| Compound | Symmetry | Case | Method | Remark | Result |
|---|---|---|---|---|---|
| gaseous RuOCl | - | name: chlorooxoruthenium | r2SCAN-D4//ωB97X-D3(BJ) | not checked against measurements; a ground state's spin is unsure | adiabatic ionization energy 9.34 eV; vertical electron affinity 1.93 eV; adiabatic electron affinity 2.34 eV |
| the aqueous equilibrium [Pb(H2O)6]²⁺ + C5H7O2⁻ ⇌ [Pb(C5H7O2)(H2O)3]⁺ + 3 H2O | - | ligand, in any protonation state: acetylacetonate | ωB97M-V/SMD//B3LYP-D4 with no outer waters | this method missed its lab check; the method's mean absolute error on like measurements is 8.1 log units | log10 of the binding constant at 25 °C 13.8; standard Gibbs energy of reaction at 25 °C -78.6 kJ/mol |
| Cl substituting for W at the tetragonal WSi2(110)/Ti-terminated TiN(111) coincidence interface | - | solute at its lowest-energy site, one per 0.71 nm², with TiN strained 1.2% and 0.4% to fit a 4:9 surface-cell match at 0.2° rotation | r²SCAN | an idealized interface, with no sites tried inside the TiN | shortest Cl-Si distance from the solute 2.29 Å; shortest Cl-Ti distance from the solute 2.32 Å; Bader charge of the Cl solute -0.93 e; Hirshfeld magnetic moment of the Cl solute 0.00 μB; Voronoi volume of the Cl solute 15.5 Å³ |
| gas-phase electron-impact dissociative ionization e + AlH(NH3) → Al(NH3)⁺ + H + 2e | - | - | r2SCAN-D4//ωB97X-D3(BJ) | not checked against measurements | thermochemical threshold energy at 0 K 8.07 eV |
| dissociation of adsorbed CHNC(CH3)NC into adsorbed CNC(CH3)NC and H on Rh(111) | - | - | RPBE//rev-vdW-DF2 | not checked against measurements | reaction energy (each species adsorbed separately) -0.45 eV |
| gaseous HfI | - | - | PBE0-D3(BJ) | spin-orbit coupling is treated only roughly | Hf-I distance (centre to ligand) 2.677 Å; intrinsic atomic orbital charge on the central Hf 0.28 e; Bader charge on the central Hf 0.57 e |
| Mn3 cluster adsorbed on the clean (-111) surface of monoclinic HfO2 | - | lowest-lying isomer found, unreacted with the support | r2SCAN+rVV10 | this method missed its lab check; rests on an intact structure that is metastable against reacting with the surface | binding energy per atom against isolated adatoms (positive if bound) 0.42 eV; energy to detach one atom as an isolated adatom 0.66 eV |
| NiAs-type CuSn | P6_3/mmc, hexagonal | - | LAK | not checked against measurements | Fermi surface area summed over both spins 31.9 Å⁻²; mean Fermi velocity 12.9 ×10⁵ m/s; density of states at the Fermi level 0.299 states/(eV atom) |